Relaxed structures from a DFT study of Ru at the coincidence interface of Rh(111) with TiN(001)

They can include metastable forms and reference structures, such as a clean host or a free molecule. Learned potentials proposed many of the starting structures, and made any amorphous part.

A periodic cell (N44Rh95RuTi44), relaxed in r2SCAN with the first 38 atoms held:
184
Lattice="-2.6874 9.3093 0 -10.7495 0 0 0.4083 1.3822 21.9983" pbc="T T T"
N -6.881 10.196 18.382
Ti -6.222 1.343 18.542
N -8.317 1.757 18.542
N -1.761 2.547 18.546
Ti -3.831 2.932 18.534
N -5.904 3.469 18.491
Ti -7.936 3.831 18.547
N -10.029 4.297 18.529
N -3.457 5.067 18.523
Ti -5.543 5.539 18.524
N -7.606 6.022 18.494
N -11.761 6.814 18.474
N -5.158 7.612 18.507
Ti -7.256 8.15 18.543
N -9.307 8.539 18.509
Ti -4.852 9.744 18.547
Ti -10.439 2.173 18.62
Ti -1.404 4.754 18.635
Ti -9.648 6.369 18.592
Ti -3.11 7.27 18.577
Ti -11.348 8.917 18.623
N -2.752 9.334 18.558
Rh -2.211 2.111 20.636
Rh -3.568 4.478 20.612
Rh -7.611 6.613 20.608
Rh -4.902 6.829 20.635
Rh -8.946 8.991 20.632
Rh -7.676 2.021 20.659
Rh -6.253 4.283 20.658
Rh -3.489 9.085 20.696
Rh -4.891 2.052 20.825
Rh -9.053 4.38 20.77
Rh -6.227 9.084 20.819
Rh -2.175 6.724 20.885
Rh -10.283 2.064 21.022
Rh -0.878 4.394 21.004
Rh -10.323 6.718 20.964
Rh -11.631 9.037 21.001
Rh -6.69 4.53 0.9
Rh -8.047 6.855 0.941
Rh -8.049 2.214 0.959
Rh -5.345 2.225 0.96
Rh -2.685 2.229 1.025
Rh -9.365 4.551 1.045
Rh -4.016 4.581 0.956
Rh -5.341 6.901 0.975
Rh -9.403 9.183 0.957
Rh -6.689 9.216 0.989
Rh -1.303 4.544 1.15
Rh -10.699 6.891 1.119
Rh -2.658 6.87 1.103
Rh -12.04 9.217 1.145
Rh -4.016 9.199 1.055
Rh -10.699 2.223 1.157
Rh -5.36 3.773 3.127
Rh -6.702 6.087 3.148
Rh -6.693 1.446 3.18
Rh -4.031 1.443 3.172
Rh -1.332 1.441 3.235
Rh -8.018 3.772 3.194
Rh -2.69 3.771 3.217
Rh -9.354 6.1 3.244
Rh -4.034 6.097 3.195
Rh -8.046 8.42 3.181
Rh -5.374 8.423 3.188
Rh -2.658 8.423 3.248
Rh -9.344 1.452 3.283
Rh -10.696 3.778 3.273
Rh -12.051 6.101 3.269
Rh -10.695 8.43 3.271
Rh -10.717 0.669 5.404
Rh -5.377 0.661 5.399
Rh -2.683 0.658 5.368
Rh -6.718 2.983 5.428
Rh -4.042 2.989 5.366
Rh -1.313 2.993 5.384
Rh -8.044 5.323 5.444
Rh -5.386 5.316 5.364
Rh -2.663 5.314 5.371
Rh -6.727 7.648 5.382
Rh -4.011 7.637 5.367
Rh -12.047 7.66 5.446
Rh -8.023 0.675 5.5
Rh -9.355 2.998 5.476
Rh -10.702 5.334 5.465
Rh -9.377 7.652 5.5
Rh -2.672 2.212 7.503
Rh -1.326 4.536 7.541
Rh -4.023 4.551 7.495
Rh -5.37 6.889 7.505
Rh -2.673 6.851 7.53
Rh -6.728 9.205 7.545
Rh -4.012 9.186 7.517
Rh -10.724 2.215 7.564
Rh -5.389 2.212 7.574
Rh -6.718 4.516 7.609
Rh -12.07 9.213 7.623
Ru -8.013 2.22 7.727
Rh -9.36 4.543 7.714
Rh -10.727 6.898 7.708
Rh -8.045 6.854 7.686
Rh -9.383 9.202 7.777
Rh -3.984 1.448 9.7
Rh -1.328 1.426 9.739
Rh -5.302 3.768 9.741
Rh -2.675 3.754 9.708
Rh -4.036 6.082 9.691
Rh -5.354 8.415 9.684
Rh -9.448 1.44 9.778
Rh -10.817 3.736 9.762
Rh -6.649 6.067 9.781
Rh -1.407 6.056 9.765
Rh -2.719 8.402 9.766
Rh -6.666 1.417 10.047
Rh -10.831 8.449 10.039
Rh -7.957 8.377 10.011
Rh -8.067 3.756 10.06
Rh -9.449 6.109 10.091
Ti -1.731 2.633 12.005
Ti -3.435 5.083 11.97
Ti -5.112 7.58 12.009
Ti -4.13 0.841 12.078
Ti -8.369 1.755 12.117
Ti -5.872 3.42 12.095
Ti -10.071 4.267 12.097
Ti -7.601 5.968 12.126
Ti -11.803 6.845 12.094
Ti -2.747 9.44 12.089
N -6.269 1.33 12.188
N -7.97 3.856 12.202
N -9.676 6.37 12.2
N -7.249 8.084 12.167
Ti -9.331 8.536 12.166
N -11.381 8.919 12.178
N -10.421 2.18 12.316
N -3.803 3 12.308
N -1.382 4.705 12.334
N -5.511 5.525 12.295
N -3.082 7.229 12.303
N -4.785 9.779 12.284
N -6.869 10.197 14.244
Ti -6.268 1.329 14.293
N -8.341 1.739 14.275
Ti -10.424 2.173 14.332
N -1.738 2.584 14.312
Ti -3.797 3.002 14.286
N -5.893 3.429 14.269
Ti -7.978 3.854 14.312
N -10.053 4.282 14.289
Ti -1.38 4.718 14.306
N -3.447 5.118 14.314
Ti -5.517 5.542 14.293
N -7.606 5.97 14.265
Ti -9.689 6.379 14.3
N -11.76 6.82 14.277
Ti -3.091 7.241 14.296
N -5.16 7.657 14.269
Ti -7.234 8.083 14.286
N -9.319 8.509 14.261
Ti -11.403 8.924 14.315
N -2.716 9.355 14.286
Ti -4.78 9.768 14.29
N -6.267 1.326 16.415
Ti -8.345 1.736 16.41
Ti -1.739 2.581 16.445
N -3.816 3.004 16.436
Ti -5.898 3.448 16.387
N -7.974 3.861 16.434
Ti -10.049 4.276 16.439
Ti -3.442 5.106 16.446
N -5.526 5.544 16.436
Ti -7.612 6.002 16.39
N -9.682 6.401 16.434
Ti -11.759 6.818 16.434
Ti -5.158 7.637 16.405
N -7.239 8.089 16.415
Ti -9.32 8.528 16.377
Ti -2.72 9.354 16.431
N -4.793 9.766 16.439
Ti -6.867 10.187 16.359
N -10.415 2.159 16.481
N -1.373 4.691 16.479
N -3.085 7.23 16.458
N -11.396 8.938 16.451

A periodic cell (N44Rh95RuTi44), relaxed in r2SCAN with the first 38 atoms held:
184
Lattice="-2.6874 9.3093 0 -10.7495 0 0 0.4083 1.3822 21.9983" pbc="T T T"
N -6.881 10.196 18.382
Ti -6.222 1.343 18.542
N -8.317 1.757 18.542
N -1.761 2.547 18.546
Ti -3.831 2.932 18.534
N -5.904 3.469 18.491
Ti -7.936 3.831 18.547
N -10.029 4.297 18.529
N -3.457 5.067 18.523
Ti -5.543 5.539 18.524
N -7.606 6.022 18.494
N -11.761 6.814 18.474
N -5.158 7.612 18.507
Ti -7.256 8.15 18.543
N -9.307 8.539 18.509
Ti -4.852 9.744 18.547
Ti -10.439 2.173 18.62
Ti -1.404 4.754 18.635
Ti -9.648 6.369 18.592
Ti -3.11 7.27 18.577
Ti -11.348 8.917 18.623
N -2.752 9.334 18.558
Rh -2.211 2.111 20.636
Rh -3.568 4.478 20.612
Rh -7.611 6.613 20.608
Rh -4.902 6.829 20.635
Rh -8.946 8.991 20.632
Rh -7.676 2.021 20.659
Rh -6.253 4.283 20.658
Rh -3.489 9.085 20.696
Rh -4.891 2.052 20.825
Rh -9.053 4.38 20.77
Rh -6.227 9.084 20.819
Rh -2.175 6.724 20.885
Rh -10.283 2.064 21.022
Rh -0.878 4.394 21.004
Rh -10.323 6.718 20.964
Rh -11.631 9.037 21.001
Rh -6.685 4.528 0.901
Rh -8.044 6.85 0.939
Rh -8.045 2.212 0.96
Rh -5.341 2.224 0.961
Rh -2.682 2.228 1.026
Rh -9.365 4.551 1.042
Rh -4.014 4.578 0.96
Rh -5.338 6.899 0.975
Rh -9.399 9.183 0.957
Rh -6.686 9.216 0.989
Rh -1.299 4.543 1.149
Rh -10.696 6.893 1.12
Rh -2.655 6.867 1.103
Rh -12.036 9.216 1.144
Rh -4.014 9.197 1.056
Rh -10.696 2.222 1.157
Rh -5.359 3.766 3.138
Rh -6.698 6.085 3.149
Rh -6.687 1.443 3.181
Rh -4.027 1.439 3.176
Rh -1.329 1.44 3.234
Rh -8.017 3.774 3.184
Rh -2.685 3.77 3.213
Rh -9.35 6.098 3.244
Rh -4.029 6.094 3.195
Rh -8.04 8.412 3.173
Rh -5.371 8.422 3.189
Rh -2.654 8.42 3.246
Rh -9.34 1.451 3.28
Rh -10.69 3.775 3.278
Rh -12.046 6.097 3.269
Rh -10.689 8.431 3.274
Rh -10.709 0.669 5.406
Rh -5.376 0.667 5.42
Rh -2.674 0.654 5.366
Rh -6.701 2.978 5.438
Rh -4.046 2.98 5.379
Rh -1.312 2.99 5.383
Rh -8.036 5.317 5.449
Rh -5.377 5.32 5.359
Rh -2.66 5.311 5.373
Rh -6.722 7.647 5.383
Rh -4.006 7.635 5.368
Rh -12.041 7.657 5.444
Rh -8.021 0.663 5.48
Rh -9.353 3.001 5.467
Rh -10.699 5.331 5.464
Rh -9.369 7.648 5.495
Rh -2.677 2.215 7.506
Rh -4.021 4.539 7.499
Rh -1.322 4.533 7.542
Rh -5.36 6.874 7.504
Rh -2.658 6.857 7.53
Rh -6.718 9.213 7.547
Rh -4.005 9.183 7.516
Rh -10.727 2.217 7.562
Ru -5.364 2.209 7.576
Rh -6.693 4.519 7.606
Rh -12.064 9.203 7.621
Rh -7.99 2.218 7.731
Rh -9.352 4.558 7.716
Rh -10.718 6.885 7.704
Rh -8.041 6.872 7.691
Rh -9.353 9.202 7.776
Rh -3.964 1.445 9.691
Rh -1.317 1.422 9.737
Rh -5.298 3.765 9.721
Rh -2.665 3.752 9.72
Rh -4.023 6.079 9.692
Rh -5.34 8.409 9.68
Rh -9.451 1.426 9.789
Rh -10.8 3.733 9.755
Rh -6.637 6.064 9.78
Rh -1.397 6.053 9.766
Rh -2.705 8.395 9.765
Rh -7.94 8.372 10.025
Rh -10.814 8.456 10.029
Rh -6.635 1.414 10.061
Rh -8.055 3.754 10.093
Rh -9.439 6.107 10.092
Ti -1.735 2.632 12.008
Ti -3.434 5.084 11.979
Ti -5.113 7.58 12.008
Ti -4.138 0.842 12.101
Ti -8.371 1.755 12.116
Ti -5.875 3.417 12.115
Ti -10.078 4.269 12.102
Ti -7.602 5.968 12.121
Ti -11.804 6.85 12.088
Ti -2.747 9.447 12.081
N -6.275 1.329 12.187
N -7.973 3.855 12.209
N -9.678 6.372 12.201
N -7.25 8.084 12.167
Ti -9.334 8.531 12.167
N -11.382 8.919 12.177
N -10.426 2.186 12.32
N -3.808 3 12.306
N -1.381 4.706 12.335
N -5.512 5.52 12.284
N -3.084 7.231 12.301
N -4.789 9.782 12.277
N -6.87 10.197 14.244
Ti -6.271 1.327 14.295
N -8.343 1.739 14.276
Ti -10.426 2.173 14.333
N -1.74 2.584 14.312
Ti -3.797 3.003 14.289
N -5.894 3.429 14.269
Ti -7.981 3.857 14.312
N -10.054 4.283 14.29
Ti -1.382 4.721 14.308
N -3.448 5.119 14.31
Ti -5.518 5.543 14.293
N -7.607 5.97 14.264
Ti -9.691 6.381 14.302
N -11.762 6.821 14.277
Ti -3.091 7.244 14.294
N -5.161 7.658 14.266
Ti -7.234 8.08 14.287
N -9.321 8.51 14.261
Ti -11.406 8.925 14.315
N -2.717 9.357 14.285
Ti -4.78 9.767 14.289
N -6.268 1.326 16.416
Ti -8.346 1.735 16.412
Ti -1.74 2.582 16.444
N -3.817 3.004 16.436
Ti -5.898 3.45 16.385
N -7.975 3.861 16.433
Ti -10.051 4.277 16.44
Ti -3.442 5.107 16.445
N -5.526 5.545 16.434
Ti -7.612 6.003 16.391
N -9.683 6.402 16.434
Ti -11.76 6.819 16.435
Ti -5.158 7.636 16.404
N -7.239 8.089 16.415
Ti -9.321 8.527 16.377
Ti -2.721 9.354 16.431
N -4.794 9.767 16.438
Ti -6.867 10.187 16.357
N -10.416 2.16 16.482
N -1.374 4.691 16.479
N -3.086 7.23 16.458
N -11.396 8.938 16.451

A periodic cell (N44Rh95RuTi44), relaxed in r2SCAN with the first 38 atoms held:
184
Lattice="-2.6874 9.3093 0 -10.7495 0 0 0.4083 1.3822 21.9983" pbc="T T T"
N -6.881 10.196 18.382
Ti -6.222 1.343 18.542
N -8.317 1.757 18.542
N -1.761 2.547 18.546
Ti -3.831 2.932 18.534
N -5.904 3.469 18.491
Ti -7.936 3.831 18.547
N -10.029 4.297 18.529
N -3.457 5.067 18.523
Ti -5.543 5.539 18.524
N -7.606 6.022 18.494
N -11.761 6.814 18.474
N -5.158 7.612 18.507
Ti -7.256 8.15 18.543
N -9.307 8.539 18.509
Ti -4.852 9.744 18.547
Ti -10.439 2.173 18.62
Ti -1.404 4.754 18.635
Ti -9.648 6.369 18.592
Ti -3.11 7.27 18.577
Ti -11.348 8.917 18.623
N -2.752 9.334 18.558
Rh -2.211 2.111 20.636
Rh -3.568 4.478 20.612
Rh -7.611 6.613 20.608
Rh -4.902 6.829 20.635
Rh -8.946 8.991 20.632
Rh -7.676 2.021 20.659
Rh -6.253 4.283 20.658
Rh -3.489 9.085 20.696
Rh -4.891 2.052 20.825
Rh -9.053 4.38 20.77
Rh -6.227 9.084 20.819
Rh -2.175 6.724 20.885
Rh -10.283 2.064 21.022
Rh -0.878 4.394 21.004
Rh -10.323 6.718 20.964
Rh -11.631 9.037 21.001
Rh -6.692 4.525 0.9
Rh -8.05 6.848 0.94
Rh -8.052 2.208 0.959
Rh -5.347 2.222 0.961
Rh -2.687 2.222 1.022
Rh -9.369 4.546 1.047
Rh -4.018 4.575 0.96
Rh -5.342 6.894 0.976
Rh -9.406 9.178 0.952
Rh -6.694 9.211 0.987
Rh -10.702 6.887 1.123
Rh -2.659 6.863 1.103
Rh -12.043 9.211 1.147
Rh -4.018 9.192 1.055
Rh -10.702 2.218 1.159
Rh -1.305 4.539 1.153
Rh -5.365 3.763 3.136
Rh -6.704 6.082 3.147
Rh -6.696 1.436 3.177
Rh -4.034 1.434 3.173
Rh -1.337 1.431 3.235
Rh -8.022 3.764 3.19
Rh -2.695 3.76 3.214
Rh -9.359 6.094 3.245
Rh -4.036 6.091 3.197
Rh -8.048 8.411 3.179
Rh -5.38 8.417 3.182
Rh -2.663 8.414 3.249
Rh -9.349 1.442 3.284
Rh -10.699 3.768 3.281
Rh -12.054 6.092 3.272
Rh -10.697 8.426 3.273
Rh -5.384 0.648 5.4
Rh -2.684 0.643 5.37
Rh -10.72 0.663 5.407
Rh -6.717 2.974 5.419
Rh -4.043 2.98 5.366
Rh -1.322 2.982 5.387
Rh -8.049 5.308 5.447
Rh -5.39 5.306 5.357
Rh -2.664 5.318 5.388
Rh -6.729 7.635 5.378
Rh -4.004 7.623 5.381
Rh -8.03 0.653 5.493
Rh -9.367 2.988 5.472
Rh -10.705 5.32 5.465
Rh -12.064 7.642 5.463
Rh -9.383 7.638 5.497
Rh -2.683 2.205 7.505
Rh -1.341 4.532 7.546
Rh -4.02 4.551 7.496
Ru -2.677 6.834 7.537
Rh -5.365 6.864 7.504
Rh -6.728 9.186 7.541
Rh -4.012 9.158 7.52
Rh -10.74 2.197 7.57
Rh -5.383 2.185 7.57
Rh -6.714 4.517 7.598
Rh -12.093 9.171 7.632
Rh -8.017 2.214 7.735
Rh -9.372 4.546 7.719
Rh -8.053 6.848 7.688
Rh -10.745 6.877 7.708
Rh -9.383 9.169 7.781
Rh -3.991 1.428 9.694
Rh -1.339 1.407 9.747
Rh -5.317 3.746 9.723
Rh -2.686 3.733 9.722
Rh -4.048 6.062 9.687
Rh -5.363 8.395 9.689
Rh -9.471 1.409 9.794
Rh -10.821 3.718 9.758
Rh -6.658 6.044 9.779
Rh -1.423 6.031 9.766
Rh -2.729 8.378 9.763
Rh -10.84 8.439 10.046
Rh -7.964 8.354 10.013
Rh -6.666 1.398 10.073
Rh -8.08 3.739 10.09
Rh -9.466 6.093 10.091
Ti -1.728 2.639 12.015
Ti -3.427 5.091 11.991
Ti -5.107 7.591 12.01
Ti -4.127 0.846 12.077
Ti -8.37 1.76 12.118
Ti -5.87 3.426 12.096
Ti -10.073 4.271 12.106
Ti -7.601 5.978 12.122
Ti -11.802 6.855 12.104
Ti -2.741 9.454 12.105
N -6.268 1.333 12.188
N -7.968 3.86 12.207
N -9.673 6.375 12.201
N -7.247 8.088 12.169
Ti -9.331 8.538 12.166
N -11.379 8.923 12.179
N -10.42 2.191 12.322
N -3.803 3.006 12.304
N -1.375 4.715 12.328
N -5.507 5.532 12.283
N -3.078 7.241 12.299
N -4.781 9.788 12.281
N -6.868 10.201 14.244
Ti -6.266 1.332 14.293
N -8.339 1.743 14.276
Ti -10.423 2.179 14.337
N -1.738 2.59 14.31
Ti -3.797 3.005 14.286
N -5.892 3.434 14.267
Ti -7.975 3.86 14.311
N -10.051 4.287 14.29
Ti -1.38 4.724 14.31
N -3.445 5.123 14.308
Ti -5.516 5.548 14.29
N -7.604 5.974 14.263
Ti -9.687 6.383 14.302
N -11.759 6.825 14.277
Ti -3.09 7.249 14.297
N -5.158 7.663 14.268
Ti -7.232 8.087 14.286
N -9.317 8.513 14.262
Ti -11.4 8.928 14.317
N -2.715 9.362 14.286
Ti -4.78 9.773 14.291
N -6.266 1.328 16.414
Ti -8.344 1.738 16.412
Ti -1.739 2.584 16.444
N -3.816 3.006 16.435
Ti -5.896 3.452 16.386
N -7.973 3.863 16.433
Ti -10.049 4.279 16.439
Ti -3.442 5.109 16.443
N -5.525 5.547 16.434
Ti -7.61 6.004 16.39
N -9.681 6.403 16.434
Ti -11.758 6.82 16.433
Ti -5.157 7.639 16.404
N -7.238 8.091 16.415
Ti -9.319 8.529 16.378
Ti -2.72 9.357 16.43
N -4.793 9.769 16.439
Ti -6.866 10.19 16.359
N -10.415 2.162 16.483
N -1.373 4.693 16.478
N -3.085 7.232 16.458
N -11.394 8.941 16.452

A periodic cell (N44Rh95RuTi44), relaxed in r2SCAN with the first 38 atoms held:
184
Lattice="-2.6874 9.3093 0 -10.7495 0 0 0.4083 1.3822 21.9983" pbc="T T T"
N -6.881 10.196 18.382
Ti -6.222 1.343 18.542
N -8.317 1.757 18.542
N -1.761 2.547 18.546
Ti -3.831 2.932 18.534
N -5.904 3.469 18.491
Ti -7.936 3.831 18.547
N -10.029 4.297 18.529
N -3.457 5.067 18.523
Ti -5.543 5.539 18.524
N -7.606 6.022 18.494
N -11.761 6.814 18.474
N -5.158 7.612 18.507
Ti -7.256 8.15 18.543
N -9.307 8.539 18.509
Ti -4.852 9.744 18.547
Ti -10.439 2.173 18.62
Ti -1.404 4.754 18.635
Ti -9.648 6.369 18.592
Ti -3.11 7.27 18.577
Ti -11.348 8.917 18.623
N -2.752 9.334 18.558
Rh -2.211 2.111 20.636
Rh -3.568 4.478 20.612
Rh -7.611 6.613 20.608
Rh -4.902 6.829 20.635
Rh -8.946 8.991 20.632
Rh -7.676 2.021 20.659
Rh -6.253 4.283 20.658
Rh -3.489 9.085 20.696
Rh -4.891 2.052 20.825
Rh -9.053 4.38 20.77
Rh -6.227 9.084 20.819
Rh -2.175 6.724 20.885
Rh -10.283 2.064 21.022
Rh -0.878 4.394 21.004
Rh -10.323 6.718 20.964
Rh -11.631 9.037 21.001
Rh -6.689 4.53 0.901
Rh -8.047 6.855 0.94
Rh -8.049 2.214 0.96
Rh -5.344 2.226 0.961
Rh -2.684 2.23 1.025
Rh -9.366 4.552 1.047
Rh -4.016 4.58 0.96
Rh -5.338 6.902 0.972
Rh -9.402 9.184 0.957
Rh -6.689 9.216 0.989
Rh -10.697 6.893 1.121
Rh -2.657 6.869 1.101
Rh -12.038 9.215 1.143
Rh -4.016 9.201 1.056
Rh -10.698 2.224 1.158
Rh -1.302 4.543 1.153
Rh -5.363 3.77 3.136
Rh -6.697 6.091 3.139
Rh -6.692 1.445 3.18
Rh -4.029 1.442 3.173
Rh -1.33 1.44 3.236
Rh -8.018 3.774 3.195
Rh -2.689 3.771 3.219
Rh -9.352 6.101 3.248
Rh -4.032 6.098 3.195
Rh -8.043 8.418 3.181
Rh -5.372 8.423 3.188
Rh -2.658 8.422 3.248
Rh -9.345 1.448 3.276
Rh -10.692 3.778 3.281
Rh -12.051 6.103 3.265
Rh -10.694 8.431 3.276
Rh -10.711 0.67 5.41
Rh -5.378 0.663 5.405
Rh -2.68 0.655 5.368
Rh -6.709 2.986 5.419
Rh -4.037 2.99 5.367
Rh -1.317 2.991 5.382
Rh -5.385 5.317 5.363
Rh -2.659 5.315 5.372
Rh -6.728 7.645 5.381
Rh -4.01 7.635 5.368
Rh -12.044 7.659 5.447
Rh -8.022 0.67 5.491
Rh -9.361 3.009 5.48
Rh -10.695 5.332 5.475
Rh -8.048 5.316 5.457
Rh -9.374 7.655 5.495
Rh -2.671 2.213 7.504
Rh -1.315 4.532 7.542
Rh -4.019 4.551 7.496
Rh -5.372 6.879 7.504
Rh -2.666 6.853 7.529
Rh -6.719 9.207 7.545
Rh -4.015 9.177 7.519
Rh -10.728 2.226 7.567
Rh -5.378 2.208 7.576
Rh -6.724 4.533 7.609
Rh -12.076 9.207 7.626
Rh -8.024 2.236 7.733
Ru -9.365 4.559 7.713
Rh -8.054 6.845 7.69
Rh -10.718 6.877 7.705
Rh -9.368 9.18 7.779
Rh -3.979 1.446 9.699
Rh -1.329 1.428 9.743
Rh -10.799 3.742 9.743
Rh -5.304 3.764 9.732
Rh -2.671 3.75 9.713
Rh -4.032 6.077 9.688
Rh -5.354 8.409 9.685
Rh -9.466 1.421 9.803
Rh -6.641 6.063 9.792
Rh -1.409 6.052 9.772
Rh -2.717 8.394 9.766
Rh -7.955 8.373 10.015
Rh -10.824 8.452 10.034
Rh -6.655 1.415 10.074
Rh -8.068 3.754 10.063
Rh -9.447 6.101 10.064
Ti -1.737 2.63 12.02
Ti -3.432 5.085 11.97
Ti -5.111 7.579 12.015
Ti -4.132 0.84 12.077
Ti -8.368 1.758 12.117
Ti -5.871 3.424 12.104
Ti -10.073 4.268 12.107
Ti -7.606 5.971 12.116
Ti -11.799 6.845 12.09
Ti -2.743 9.446 12.078
N -6.27 1.33 12.187
N -7.97 3.855 12.202
N -9.675 6.371 12.2
N -7.249 8.084 12.169
Ti -9.332 8.527 12.169
N -11.379 8.915 12.179
N -10.423 2.188 12.316
N -3.805 3.001 12.306
N -1.378 4.703 12.332
N -5.509 5.524 12.292
N -3.081 7.231 12.301
N -4.785 9.779 12.284
N -6.869 10.197 14.244
Ti -6.268 1.328 14.292
N -8.341 1.739 14.275
Ti -10.424 2.171 14.333
N -1.739 2.584 14.31
Ti -3.799 3.002 14.287
N -5.893 3.429 14.268
Ti -7.978 3.858 14.313
N -10.053 4.283 14.289
Ti -1.381 4.72 14.308
N -3.446 5.118 14.312
Ti -5.517 5.544 14.293
N -7.606 5.97 14.264
Ti -9.689 6.379 14.304
N -11.76 6.82 14.278
Ti -3.089 7.243 14.294
N -5.16 7.658 14.268
Ti -7.234 8.083 14.287
N -9.319 8.509 14.262
Ti -11.404 8.924 14.315
N -2.716 9.356 14.285
Ti -4.779 9.767 14.289
N -6.267 1.326 16.414
Ti -8.345 1.736 16.41
Ti -1.739 2.581 16.443
N -3.817 3.004 16.436
Ti -5.898 3.449 16.386
N -7.974 3.861 16.434
Ti -10.05 4.276 16.438
Ti -3.442 5.107 16.446
N -5.526 5.545 16.435
Ti -7.612 6.002 16.391
N -9.682 6.401 16.436
Ti -11.759 6.819 16.435
Ti -5.157 7.637 16.404
N -7.239 8.089 16.415
Ti -9.32 8.527 16.377
Ti -2.72 9.354 16.433
N -4.793 9.767 16.439
Ti -6.867 10.187 16.359
N -10.416 2.16 16.481
N -1.374 4.691 16.479
N -3.085 7.23 16.458
N -11.396 8.939 16.451

A periodic cell (N44Rh95RuTi44), relaxed in r2SCAN with the first 38 atoms held:
184
Lattice="-2.6874 9.3093 0 -10.7495 0 0 0.4083 1.3822 21.9983" pbc="T T T"
N -6.881 10.196 18.382
Ti -6.222 1.343 18.542
N -8.317 1.757 18.542
N -1.761 2.547 18.546
Ti -3.831 2.932 18.534
N -5.904 3.469 18.491
Ti -7.936 3.831 18.547
N -10.029 4.297 18.529
N -3.457 5.067 18.523
Ti -5.543 5.539 18.524
N -7.606 6.022 18.494
N -11.761 6.814 18.474
N -5.158 7.612 18.507
Ti -7.256 8.15 18.543
N -9.307 8.539 18.509
Ti -4.852 9.744 18.547
Ti -10.439 2.173 18.62
Ti -1.404 4.754 18.635
Ti -9.648 6.369 18.592
Ti -3.11 7.27 18.577
Ti -11.348 8.917 18.623
N -2.752 9.334 18.558
Rh -2.211 2.111 20.636
Rh -3.568 4.478 20.612
Rh -7.611 6.613 20.608
Rh -4.902 6.829 20.635
Rh -8.946 8.991 20.632
Rh -7.676 2.021 20.659
Rh -6.253 4.283 20.658
Rh -3.489 9.085 20.696
Rh -4.891 2.052 20.825
Rh -9.053 4.38 20.77
Rh -6.227 9.084 20.819
Rh -2.175 6.724 20.885
Rh -10.283 2.064 21.022
Rh -0.878 4.394 21.004
Rh -10.323 6.718 20.964
Rh -11.631 9.037 21.001
Rh -6.69 4.53 0.901
Rh -8.048 6.853 0.94
Rh -8.049 2.213 0.956
Rh -5.347 2.225 0.959
Rh -2.685 2.227 1.024
Rh -9.367 4.55 1.046
Rh -4.017 4.577 0.956
Rh -5.341 6.899 0.975
Rh -9.404 9.181 0.956
Rh -6.689 9.214 0.989
Rh -10.7 6.891 1.121
Rh -2.658 6.867 1.103
Rh -12.04 9.215 1.146
Rh -4.016 9.197 1.055
Rh -10.7 2.221 1.158
Rh -1.304 4.542 1.153
Rh -5.365 3.767 3.136
Rh -6.702 6.086 3.148
Rh -6.694 1.441 3.176
Rh -4.034 1.441 3.166
Rh -1.334 1.437 3.235
Rh -8.02 3.769 3.191
Rh -2.693 3.767 3.218
Rh -9.354 6.098 3.244
Rh -4.036 6.093 3.191
Rh -8.045 8.418 3.179
Rh -5.373 8.421 3.189
Rh -2.66 8.419 3.248
Rh -9.346 1.449 3.279
Rh -10.695 3.772 3.279
Rh -12.053 6.098 3.271
Rh -10.697 8.43 3.276
Rh -2.674 0.647 5.379
Rh -10.728 0.657 5.422
Rh -5.378 0.657 5.4
Rh -6.714 2.98 5.42
Rh -4.038 2.983 5.367
Rh -1.318 2.993 5.382
Rh -8.044 5.313 5.448
Rh -5.384 5.315 5.362
Rh -2.667 5.313 5.373
Rh -6.732 7.64 5.375
Rh -4.011 7.647 5.381
Rh -12.045 7.652 5.443
Rh -8.025 0.663 5.487
Rh -9.366 2.994 5.471
Rh -10.706 5.328 5.466
Rh -9.377 7.646 5.497
Rh -2.667 2.196 7.504
Rh -1.328 4.525 7.543
Rh -4.025 4.552 7.497
Rh -5.366 6.89 7.503
Rh -2.677 6.86 7.53
Rh -6.711 9.195 7.541
Ru -4.016 9.173 7.522
Rh -10.746 2.195 7.567
Rh -5.373 2.2 7.573
Rh -6.713 4.516 7.605
Rh -12.09 9.197 7.621
Rh -8.019 2.212 7.732
Rh -9.363 4.558 7.72
Rh -10.727 6.886 7.708
Rh -8.046 6.859 7.683
Rh -9.373 9.183 7.781
Rh -3.981 1.44 9.704
Rh -1.329 1.418 9.734
Rh -2.676 3.746 9.712
Rh -5.308 3.757 9.729
Rh -4.04 6.072 9.696
Rh -5.363 8.405 9.679
Rh -9.465 1.421 9.8
Rh -10.813 3.729 9.757
Rh -1.411 6.048 9.767
Rh -6.652 6.057 9.776
Rh -2.732 8.389 9.757
Rh -10.837 8.445 10.036
Rh -7.959 8.365 10.01
Rh -6.66 1.405 10.073
Rh -8.07 3.748 10.088
Rh -9.455 6.102 10.093
Ti -1.734 2.64 12.031
Ti -3.433 5.086 11.968
Ti -5.105 7.58 12.033
Ti -4.128 0.842 12.073
Ti -8.369 1.758 12.117
Ti -5.87 3.424 12.103
Ti -10.074 4.268 12.104
Ti -7.6 5.971 12.117
Ti -11.8 6.842 12.101
Ti -2.745 9.451 12.088
N -6.27 1.331 12.188
N -7.97 3.856 12.207
N -9.674 6.372 12.201
N -7.246 8.084 12.164
Ti -9.332 8.533 12.165
N -11.38 8.916 12.177
N -10.424 2.187 12.318
N -3.805 3.005 12.307
N -1.38 4.708 12.336
N -5.508 5.526 12.296
N -3.077 7.236 12.297
N -4.783 9.783 12.283
N -6.869 10.198 14.244
Ti -6.267 1.328 14.292
N -8.34 1.74 14.275
Ti -10.422 2.173 14.336
N -1.739 2.586 14.309
Ti -3.799 3.003 14.288
N -5.893 3.43 14.27
Ti -7.977 3.858 14.312
N -10.052 4.284 14.291
Ti -1.381 4.722 14.312
N -3.446 5.12 14.314
Ti -5.516 5.543 14.295
N -7.606 5.971 14.264
Ti -9.687 6.381 14.302
N -11.759 6.821 14.278
Ti -3.089 7.245 14.298
N -5.158 7.659 14.267
Ti -7.234 8.085 14.286
N -9.318 8.511 14.26
Ti -11.403 8.925 14.315
N -2.715 9.358 14.286
Ti -4.779 9.77 14.29
N -6.266 1.326 16.414
Ti -8.345 1.736 16.412
Ti -1.739 2.582 16.443
N -3.816 3.005 16.436
Ti -5.898 3.449 16.388
N -7.974 3.861 16.433
Ti -10.049 4.277 16.439
Ti -3.442 5.107 16.447
N -5.526 5.545 16.436
Ti -7.611 6.004 16.391
N -9.682 6.402 16.434
Ti -11.758 6.82 16.434
Ti -5.158 7.638 16.402
N -7.238 8.09 16.415
Ti -9.319 8.528 16.378
Ti -2.72 9.355 16.431
N -4.793 9.768 16.439
Ti -6.866 10.188 16.36
N -10.415 2.161 16.482
N -1.373 4.692 16.48
N -3.084 7.231 16.458
N -11.395 8.939 16.451
